Calculated properties

Task: estimate the PBE0 result for NaCON in R-3c.
Answer: magnetic moment 0.00 Bohr magnetons per atom

Q: What does r2SCAN give for the sodium platinum hydride Na2PtH6 in #225?
A: The high-frequency dielectric constant ε∞ (r2SCAN) is 3.13.